V_O defect in amorphous Ga2O3 (180-atom sample no. 2) was studied in HSE06 + transition-state theory with r2SCAN prefactors (remark: a learned potential made the glass; not checked against measurements), where its log10 of the defect diffusion coefficient in cm²/s at 100 °C, with the Fermi level at the CBM and trapping at charge 0 equals -33.7, its log10 of the defect diffusion coefficient in cm²/s at 200 °C, with the Fermi level at the CBM and trapping at charge 0 equals -26.7, its log10 of the defect diffusion coefficient in cm²/s at 300 °C, with the Fermi level at the CBM and trapping at charge 0 equals -22.2 and its log10 of the defect diffusion coefficient in cm²/s at 400 °C, with the Fermi level at the CBM and trapping at charge 0 equals -19.0.
hydrogen interstitial in melt-quenched amorphous InGaZnO4 (3 K/ps) (168-atom sample no. 6) was studied in HSE06 + transition-state theory with r2SCAN prefactors (remark: a learned potential made the glass; the activation energy is too high, to judge by measurements), where its base-10 logarithm of the defect diffusivity in cm²/s at 100 °C in the +1 charge state equals -21.5, its base-10 logarithm of the defect diffusivity in cm²/s at 200 °C in the +1 charge state equals -17.1, its base-10 logarithm of the defect diffusivity in cm²/s at 300 °C in the +1 charge state equals -14.3 and its base-10 logarithm of the defect diffusivity in cm²/s at 400 °C in the +1 charge state equals -12.2.
H_i in a-In-Ga-Zn-O (In:Ga:Zn = 2:2:1) (168-atom sample no. 3) was studied in HSE06 + transition-state theory with r2SCAN prefactors (remark: a learned potential made the glass; the activation energy is too high, to judge by measurements), where its base-10 logarithm of the defect diffusivity in cm²/s at 100 °C in the +1 charge state equals -18.3, its base-10 logarithm of the defect diffusivity in cm²/s at 200 °C in the +1 charge state equals -14.8, its base-10 logarithm of the defect diffusivity in cm²/s at 300 °C in the +1 charge state equals -12.6 and its base-10 logarithm of the defect diffusivity in cm²/s at 400 °C in the +1 charge state equals -11.0.
V_O in amorphous In-Zn-O (In:Zn = 1:2 at. ratio) (156-atom sample no. 1) was studied in HSE06 (relaxed in HSE06) + transition-state theory with r2SCAN prefactors (remark: a learned potential made the glass; not checked against measurements; the highest saddle's energy is only estimated), where its base-10 logarithm of the defect diffusivity in cm²/s at 100 °C in the +2 charge state equals -19.9, its base-10 logarithm of the defect diffusivity in cm²/s at 200 °C in the +2 charge state equals -16.0, its base-10 logarithm of the defect diffusivity in cm²/s at 300 °C in the +2 charge state equals -13.5 and its base-10 logarithm of the defect diffusivity in cm²/s at 400 °C in the +2 charge state equals -11.7.
interstitial H in amorphous In-Ga-Zn oxide (In:Ga:Zn = 1:4:1) (174-atom sample no. 4) was studied in DD-PBE0 + transition-state theory with r2SCAN prefactors (remark: a learned potential made the glass; the activation energy is too high, to judge by measurements), where its log10 of the defect diffusion coefficient in cm²/s at 100 °C, with the Fermi level at the CBM and trapping at charge -1 equals -26.5, its log10 of the defect diffusion coefficient in cm²/s at 200 °C, with the Fermi level at the CBM and trapping at charge -1 equals -21.2, its log10 of the defect diffusion coefficient in cm²/s at 300 °C, with the Fermi level at the CBM and trapping at charge -1 equals -17.7 and its log10 of the defect diffusion coefficient in cm²/s at 400 °C, with the Fermi level at the CBM and trapping at charge -1 equals -15.3.
Within r2SCAN + transition-state theory, interstitial H in amorphous In-Ga oxide (In:Ga = 1:5) (180-atom sample no. 3) (remark: a learned potential made the glass; the activation energy is too high, to judge by measurements) is found to have a base-10 logarithm of the defect diffusivity in cm²/s at 100 °C in the +1 charge state of -21.7, a base-10 logarithm of the defect diffusivity in cm²/s at 200 °C in the +1 charge state of -17.2, a base-10 logarithm of the defect diffusivity in cm²/s at 300 °C in the +1 charge state of -14.3 and a base-10 logarithm of the defect diffusivity in cm²/s at 400 °C in the +1 charge state of -12.3.
Within DD-PBE0 + transition-state theory with r2SCAN prefactors, V_O in amorphous In-Zn-O (In:Zn = 1:5 at. ratio) (150-atom sample no. 1) (remark: a learned potential made the glass; not checked against measurements; corrected for the glass's own relaxation) is found to have a log10 of the defect diffusion coefficient in cm²/s at 100 °C, with the Fermi level at the CBM and trapping at charge 0 of -20.2, a log10 of the defect diffusion coefficient in cm²/s at 200 °C, with the Fermi level at the CBM and trapping at charge 0 of -16.1, a log10 of the defect diffusion coefficient in cm²/s at 300 °C, with the Fermi level at the CBM and trapping at charge 0 of -13.3 and a log10 of the defect diffusion coefficient in cm²/s at 400 °C, with the Fermi level at the CBM and trapping at charge 0 of -11.3.
an O vacancy in amorphous In-Ga-Zn oxide (In:Ga:Zn = 1:3:2) (mean over samples) was studied in HSE06 (relaxed in HSE06) + transition-state theory with r2SCAN prefactors (remark: a learned potential made the glass; not checked against measurements), where its log10 of the defect diffusion coefficient in cm²/s at 100 °C, with the Fermi level at the CBM and trapping at charge 0 equals -27.1, its log10 of the defect diffusion coefficient in cm²/s at 200 °C, with the Fermi level at the CBM and trapping at charge 0 equals -21.6, its log10 of the defect diffusion coefficient in cm²/s at 300 °C, with the Fermi level at the CBM and trapping at charge 0 equals -18.0 and its log10 of the defect diffusion coefficient in cm²/s at 400 °C, with the Fermi level at the CBM and trapping at charge 0 equals -15.5.